| Crystal | Space group | Functional | Heat of formation [eV atom⁻¹] | experiment |
|---|---|---|---|---|
| MgS | P6₃mc | r2SCAN | -1.6 | MgS (niningerite, Fm-3m): formation enthalpy -348 kJ/mol (298.15 K) |